DFT results

crystal  space group  theory  result
Ta2V2Mo3  C2/m, #12  r2SCAN  volume 15.6 Å³/atom
TiPd2Cu2  C2/m, #12  r2SCAN  unscreened plasma energy of free electrons 4.35 eV; least unscreened plasma energy over polarisations 3.81 eV; lowest plasmon 10.15 eV; sunlight absorbed by an opaque piece 42 %; daylight through a 10 nm film 17 %; width of hyperbolic range 0.00 eV
orthorhombic SnWO4  -  r2SCAN  elastic constant (C11) 148 GPa; elastic constant (C12) 39.3 GPa; elastic constant (C13) 45.4 GPa; elastic constant (C22) 180 GPa; elastic constant (C23) 59.4 GPa; elastic constant (C33) 129 GPa
SrAl2TiO6  C2/c, #15  r2SCAN  theoretical band gap 4.48 eV
SrPdIn2  Cmcm, #63  r2SCAN  field gradient Vzz (Sr) 5.24 ×10²¹ V/m²; field gradient's asymmetry (Sr) 0.61; quadrupole coupling size (Sr) 38.7 MHz; highest NQR line (Sr) 6.25 MHz; field gradient Vzz (In) 9.11 ×10²¹ V/m²; field gradient's asymmetry (In) 0.32
beta1-NiZn  P4/mmm, #123  r2SCAN  states at the Fermi level 0.45 per eV per atom
Nd3MnBi5  P63/mcm, #193  r2SCAN+rVV10  formation energy -0.74 eV/atom
Mg2Ni3Ir  P63/mmc  r2SCAN  unscreened plasma energy of free electrons 3.40 eV; least unscreened plasma energy over polarisations 2.33 eV; lowest plasmon 11.54 eV; plasmonic quality −ε1/ε2 at 633 nm 0.24; sunlight absorbed by an opaque piece 36 %; daylight through a 10 nm film 21 %
V3CrRh  C2/m, #12  r2SCAN  electrons per atom (filled shells, V 3d) 3.9; band centre from the Fermi level (filled shells, V 3d) -1.76 eV; electrons per atom (filled shells, Cr 3d) 5.2; band centre from the Fermi level (filled shells, Cr 3d) -1.92 eV; electrons per atom (filled shells, Rh 4d) 8.2; band centre from the Fermi level (filled shells, Rh 4d) -3.68 eV
Y2Pd4Ga3Al  P-4m2  r2SCAN  formation energy -0.86 eV/atom
C10H8N2O5  Ima2  r2SCAN+rVV10  mean Bader charge (C) 0.61 e; mean Bader charge (H) 0.36 e; mean Bader charge (O) -1.25 e; mean Bader charge (N) -1.36 e
ZrPt2Zn  Pmmn, #59  r2SCAN  permittivity at 633 nm (ε1) 4.7; permittivity at 633 nm (ε2) 22
Ca3Au2As  P-3m1, #164  r2SCAN  absorption of a small sphere in water (400 to 700 nm) 22 μm²/μm³; absorption of a small sphere in water (700 to 1350 nm) 9.2 μm²/μm³
orthorhombic LaScO3  -  r2SCAN with spin–orbit coupling  valence spin splitting 0.00 meV; valence spin splitting coefficient α 0.00 eV Å; conduction spin splitting 0.00 meV; conduction spin splitting coefficient α 0.00 eV Å
Co7Rh  P-6m2, #187  r2SCAN  reflectance (450 nm) 69 %; reflectance (550 nm) 69 %; reflectance (633 nm) 66 %; reflectance (650 nm) 66 %
Mg5Pt4In  P4/mmm  r2SCAN  unscreened plasma energy of free electrons 6.41 eV; least unscreened plasma energy over polarisations 6.17 eV; lowest plasmon 14.51 eV; plasmonic quality −ε1/ε2 at 633 nm 0.91; sunlight absorbed by an opaque piece 26 %; daylight through a 10 nm film 25 %
Fe3Cr2P6TeO24  R3  r2SCAN+U  mean Bader basin volume (Fe) 8.3 Å³; mean Bader basin volume (Cr) 8.7 Å³; mean Bader basin volume (P) 2.8 Å³; mean Bader basin volume (Te) 14.6 Å³; mean Bader basin volume (O) 14.5 Å³
Nb2WSi6  C222  r2SCAN  colour CIELAB (L*) 77; colour CIELAB (a*) 0.00; colour CIELAB (b*) 0.00; colour CIELAB (C*) 0.00
CaZn5Ga2  Immm, #71  r2SCAN  field gradient Vzz (Ca) -0.90 ×10²¹ V/m²; field gradient's asymmetry (Ca) 0.64; quadrupole coupling size (Ca) 0.884 MHz; highest NQR line (Ca) 0.181 MHz; field gradient Vzz (Ga) 2.19 ×10²¹ V/m²; field gradient's asymmetry (Ga) 0.40
Ba2SnS4  Pna21, #33  r2SCAN+rVV10  hole mass (along b) 1.2 m_e; hole mass (along c) 4.0 m_e; hole mass (along a) 7.7 m_e
Ti2PdPt2  P4/mbm, #127  r2SCAN  mean Bader charge (Ti) 1.60 e; mean Bader charge (Pd) -0.40 e; mean Bader charge (Pt) -1.40 e
Cs2PbCdO4  I-4  r2SCAN  electron mass (in the ab plane) 0.44 m_e; electron mass (along c) 0.42 m_e
AgVF5  C2/c, #15  r2SCAN+U shifted to the HSE06 gap  refractive index at 589 nm (at 8° from c) 1.62; refractive index at 589 nm (nearly perpendicular to the bc plane) 1.76; refractive index at 589 nm (along b) 2.12
NbMn3Rh4  P4/mmm  r2SCAN  magnetisation 1.42 T; spin polarisation at Fermi level 45 %